r2SCAN meta-GGA gives K2CrH2O (space group Immm) a theoretical density of 2.44 g/cc and an energy of cohesion of 2.89 eV atom⁻¹.
r²SCAN+rVV10 predicts that Ge2W5As2Te10 (space group P3m1) has a theoretical density of 8.51 g/cc, an energy relative to the most stable decomposition products of 49 meV atom⁻¹ and an energy of cohesion of 4.33 eV atom⁻¹.
r2SCAN meta-GGA gives Cm2Mo3Si4 (space group P21/c) a theoretical density of 9.68 g/cc, an energy relative to the most stable decomposition products of -31 meV atom⁻¹, an energy of cohesion of 5.37 eV atom⁻¹ and a DOS at E_F of 0.49 per eV per atom.
r²SCAN+rVV10 predicts that Hg3Re2O8 (space group P-1) (no spin) has a theoretical density of 8.42 g/cc and an energy of cohesion of 4.45 eV atom⁻¹.